We ran r2SCAN on HSE06 geometries on Au on Si's site next to Bi on Si's site in diamond cubic Si (Fd-3m) (charge +1, spin 3/2, about C3v symmetry, nucleus: Si with 4 Si at 2.35 to 2.36 Å, 5.69 Å from the atom with the most spin, mean of 3 alike) (remark: the ground state is unsure; the isotropic part lacks core polarization) and found that its isotropic ²⁹Si hyperfine coupling a is -7.94 MHz and its axial ²⁹Si hyperfine coupling b (A∥ = a + 2b) is -1.79 MHz.

When the reactant complex of the gas-phase protolysis Cu(P(CH3)3)(acac) + N2H4 → Cu(P(CH3)3)(NH2NH) + Hacac (singlet; Hacac: acetylacetone (enol), acac: acetylacetonate) is calculated with ωB97M-V//ωB97X-D3(BJ) (remark: not checked against measurements), the enthalpy at 298 K relative to the separated reactants is -45.6 kJ/mol.

We ran ωB97M-V/C-PCM//B3LYP-D4 on the aqueous cleavage of the Si-O bond of Si(SiH3)3-OH (a cluster model of silicon) by water (helped by H3PO4) (3 further explicit waters, etchant at 1 mol/L, direct path with no adduct) (remark: this method missed its lab check) and found that its Gibbs energy barrier at 25 °C (largest rise from the reactants or any minimum reached first) is 80.2 kJ/mol and its log10 of the Eyring rate per bond in s⁻¹ (25 °C, 1 mol/L of etchant) is -1.3.

We ran HSE06 on r2SCAN geometries on β-Ga2O3 (C2/m) with Re on 4.17% of the Ga sites (1.6×10²¹ cm⁻³) (periodic array of neutral dopants, site beside 6 O, at the undoped r2SCAN lattice, site symmetry m, no spin-orbit coupling) (remark: not checked against measurements) and found that its dopant scattering potential for electrons (rms matrix element times cell volume, between states 0.67 Å⁻¹ apart and 1.21 eV from the band edge) is 58 eV Å³.